Calculated properties

formula & symmetry & case & functional & remark & result \\
\hline
ZnSe & No. 216 & mode I cleavage on (110), interlayer spacing 2.00 Å at the cut, mixed Zn/Se termination on both faces & r²SCAN & - & decohesion stress at 0.15 Å opening without atomic relaxation 6.26 GPa; decohesion stress at 0.3 Å opening without atomic relaxation 9.50 GPa; decohesion stress at 0.45 Å opening without atomic relaxation 11.0 GPa; decohesion stress at 0.6 Å opening without atomic relaxation 11.2 GPa; decohesion stress at 0.8 Å opening without atomic relaxation 10.3 GPa; decohesion stress at 1.05 Å opening without atomic relaxation 8.29 GPa \\
In & I4/mmm & cleavage on the (001) plane, body-centred tetragonal structure, cut between atomic planes 2.52 Å apart & r²SCAN & in r2SCAN the structure is unstable, or nearly so, even before it's strained & decohesion stress at 1.05 Å opening without atomic relaxation 3.38 GPa; decohesion stress at 1.4 Å opening without atomic relaxation 2.81 GPa; decohesion stress at 1.9 Å opening without atomic relaxation 1.88 GPa; decohesion stress at 2.6 Å opening without atomic relaxation 0.92 GPa; decohesion stress at 3.6 Å opening without atomic relaxation 0.29 GPa \\
Co & No. 194 & mode I cleavage on (0001), cleaved between atomic layers spaced 1.98 Å apart & GGA-PBEsol & - & decohesion stress at 1.05 Å opening without atomic relaxation 26.7 GPa; decohesion stress at 1.4 Å opening without atomic relaxation 18.2 GPa; decohesion stress at 1.9 Å opening without atomic relaxation 9.46 GPa; decohesion stress at 2.6 Å opening without atomic relaxation 3.18 GPa; decohesion stress at 3.6 Å opening without atomic relaxation 0.42 GPa \\
C & No. 227 & mode I cleavage on (111), cleaved between atomic layers spaced 1.54 Å apart & r²SCAN & - & decohesion stress at 1.4 Å opening without atomic relaxation 22.8 GPa; decohesion stress at 1.9 Å opening without atomic relaxation 7.55 GPa; decohesion stress at 2.6 Å opening without atomic relaxation 1.93 GPa; decohesion stress at 3.6 Å opening without atomic relaxation 0.46 GPa \\
Cu & No. 225 & cleavage along a (111) plane doped with Ru at Cu sites, Ru coverage 4.52 atoms nm⁻² or 1 per 4 primitive 1×1 cells, no net cell charge, cleavage through a 2.06 Å interlayer gap & r²SCAN & - & decohesion stress at 0.25 Å opening without atomic relaxation 21.0 GPa; decohesion stress at 0.45 Å opening without atomic relaxation 24.8 GPa; decohesion stress at 0.65 Å opening without atomic relaxation 23.0 GPa; decohesion stress at 0.9 Å opening without atomic relaxation 19.1 GPa; decohesion stress at 1.4 Å opening without atomic relaxation 11.1 GPa; decohesion stress at 2.2 Å opening without atomic relaxation 4.01 GPa \\
MgO & No. 225 & mode I cleavage on (110), interlayer spacing 1.48 Å at the cut, mixed Mg/O termination on both faces & r²SCAN & - & decohesion stress at 1.05 Å opening without atomic relaxation 27.8 GPa; decohesion stress at 1.4 Å opening without atomic relaxation 19.3 GPa; decohesion stress at 1.9 Å opening without atomic relaxation 10.5 GPa; decohesion stress at 2.6 Å opening without atomic relaxation 4.17 GPa; decohesion stress at 3.6 Å opening without atomic relaxation 1.00 GPa \\
TaAl3 & No. 139 & mode I cleavage on (110), D022 structure, cut between atomic planes 1.36 Å apart, with Al outermost on one side and Ta and Al on the other & r²SCAN & - & decohesion stress at 1.4 Å opening without atomic relaxation 16.1 GPa; decohesion stress at 1.9 Å opening without atomic relaxation 7.47 GPa; decohesion stress at 2.6 Å opening without atomic relaxation 2.90 GPa; decohesion stress at 3.6 Å opening without atomic relaxation 0.92 GPa \\
Si & No. 227 & mode I cleavage on (211), faces terminated by complementary parts of a single atomic layer & r²SCAN & this cut was chosen for its relaxed work, and a flat one may break fewer bonds & decohesion stress at 1.05 Å opening without atomic relaxation 23.4 GPa; decohesion stress at 1.4 Å opening without atomic relaxation 17.4 GPa; decohesion stress at 1.9 Å opening without atomic relaxation 7.66 GPa; decohesion stress at 2.6 Å opening without atomic relaxation 4.22 GPa; decohesion stress at 3.6 Å opening without atomic relaxation 1.01 GPa \\
Pt2Si & No. 139 & mode I cleavage on (101), cut between atomic planes 1.64 Å apart, with Pt outermost on both sides & r²SCAN & - & decohesion stress at 0.15 Å opening without atomic relaxation 15.7 GPa; decohesion stress at 0.3 Å opening without atomic relaxation 22.7 GPa; decohesion stress at 0.45 Å opening without atomic relaxation 24.6 GPa; decohesion stress at 0.6 Å opening without atomic relaxation 23.7 GPa; decohesion stress at 0.8 Å opening without atomic relaxation 20.6 GPa; decohesion stress at 1.05 Å opening without atomic relaxation 15.9 GPa \\
Al & No. 225 & cleavage along a (111) plane doped with Rh at Al sites, Rh coverage 3.63 atoms nm⁻² or 1 per 4 primitive 1×1 cells, no net cell charge, cleavage through a 2.30 Å interlayer gap & r²SCAN & - & decohesion stress at 2.2 Å opening without atomic relaxation 2.63 GPa \\
Ru & No. 194 & mode I cleavage on (10-11), cleaved between atomic layers spaced 1.71 Å apart & r²SCAN & - & decohesion stress at 0.15 Å opening without atomic relaxation 26.2 GPa; decohesion stress at 0.3 Å opening without atomic relaxation 40.0 GPa; decohesion stress at 0.45 Å opening without atomic relaxation 45.3 GPa; decohesion stress at 0.52 Å opening without atomic relaxation 45.8 GPa; decohesion stress at 0.6 Å opening without atomic relaxation 45.4 GPa; decohesion stress at 0.8 Å opening without atomic relaxation 41.6 GPa \\
BaF2 & No. 225 & mode I cleavage on (211), C1 (fluorite) structure, split between adjacent atomic planes spaced 1.26 Å, Ba and F in the top layer of each half & r²SCAN & - & decohesion stress at 0.15 Å opening without atomic relaxation 4.64 GPa; decohesion stress at 0.3 Å opening without atomic relaxation 7.30 GPa; decohesion stress at 0.45 Å opening without atomic relaxation 8.68 GPa; decohesion stress at 0.6 Å opening without atomic relaxation 9.20 GPa; decohesion stress at 0.67 Å opening without atomic relaxation 9.26 GPa; decohesion stress at 0.8 Å opening without atomic relaxation 9.13 GPa \\
SiC & P63mc & cleavage on the (10-11) plane, 4H polytype, cut between atomic planes 0.48 Å apart, with Si outermost on one side and C on the other & r²SCAN & - & decohesion stress at 1.4 Å opening without atomic relaxation 29.3 GPa; decohesion stress at 1.9 Å opening without atomic relaxation 8.18 GPa; decohesion stress at 2.6 Å opening without atomic relaxation 2.29 GPa; decohesion stress at 3.6 Å opening without atomic relaxation 0.43 GPa \\
FeAl & No. 221 & mode I cleavage on (100), complementary Fe- and Al-terminated surfaces, initial interplanar distance 1.42 Å at the cleavage plane & r²SCAN & a lower, probably false magnetic state was set aside & decohesion stress at 1.05 Å opening without atomic relaxation 32.5 GPa; decohesion stress at 1.4 Å opening without atomic relaxation 23.7 GPa; decohesion stress at 1.9 Å opening without atomic relaxation 14.3 GPa; decohesion stress at 2.6 Å opening without atomic relaxation 6.40 GPa; decohesion stress at 3.6 Å opening without atomic relaxation 1.71 GPa \\
AuAl2 & Fm-3m & cleavage on the (110) plane, fluorite-type structure, cut between atomic planes 2.12 Å apart, with Au and Al outermost on both sides & r²SCAN & - & decohesion stress at 1.4 Å opening without atomic relaxation 9.74 GPa; decohesion stress at 1.9 Å opening without atomic relaxation 4.38 GPa; decohesion stress at 2.6 Å opening without atomic relaxation 1.56 GPa; decohesion stress at 3.6 Å opening without atomic relaxation 0.41 GPa \\
ZrC & No. 225 & mode I cleavage on (111), complementary Zr- and C-terminated surfaces, initial interplanar distance 1.36 Å at the cleavage plane & r²SCAN & the electronic state may change as the cut opens; r2SCAN probably overstates the clean faces' magnetism & decohesion stress at 0.15 Å opening without atomic relaxation 28.2 GPa; decohesion stress at 0.3 Å opening without atomic relaxation 47.8 GPa; decohesion stress at 0.45 Å opening without atomic relaxation 59.8 GPa; decohesion stress at 0.6 Å opening without atomic relaxation 65.5 GPa; decohesion stress at 0.73 Å opening without atomic relaxation 66.9 GPa; decohesion stress at 0.8 Å opening without atomic relaxation 66.5 GPa \\